When AgFe₂IO₆ (R3, No. 146) is calculated with DFT-r2SCAN, the formation energy is -0.92 eV per atom.
We ran r²SCAN+SOC on In₂AlAs₂Sb (P3m1, No. 156) and found that its formation energy is -0.33 eV per atom.
When Ca₄Nb₂S₉ (P6₃/m, No. 176) is calculated with DFT (LDA) (remark: doubtful: it includes the strain energy of another functional's geometry), the formation energy is -1.60 eV per atom.
We ran DFT-PBEsol on Fe4Al3Si (P4/mmm) and found that its formation energy is -0.45 eV per atom.